Simulation summary

A complex of tungsten replacing indium and lithium replacing zinc in ZnGaInO4 in P2/m, #10 (Ga and Zn ordered in rows, charge +1, spin 1/2, on the In site with 6 O at a mean 2.19 Å, about C1 symmetry, nucleus: W with 6 O at 1.85 to 2.08 Å, part of the defect and with the most spin) was studied in r2SCAN on HSE06 geometries (remark: transition-metal guests' couplings missed their lab check; sensitive to the k-mesh; the orbital term is left out, and may be large; the isotropic part lacks core polarization; in a test radical the isotropic part was over 25% off the all-electron value), where its anisotropic ¹⁸³W hyperfine coupling constant b (A∥ = a + 2b) equals -28.3 MHz.
A complex of hydrogen at an interstitial site and tungsten replacing hafnium in ZrHfO4 in Pc, #7 (polar orthorhombic phase, Hf and Zr in alternate (001) planes, charge -1, spin 1, about C1 symmetry, nucleus: W with 1 H at 1.70 Å and 6 O at 2.05 to 2.20 Å, part of the defect and with the most spin) was studied in PBEsol on HSE06 geometries (remark: transition-metal guests' couplings missed their lab check; the orbital term is left out, and may be large; the isotropic part lacks core polarization), where its anisotropic ¹⁸³W hyperfine coupling constant b (A∥ = a + 2b) equals 12.0 MHz.